Simulation summary

## RbNaTeCl6 in P312
DFT-LDA results
average electron effective mass: 1.11 m0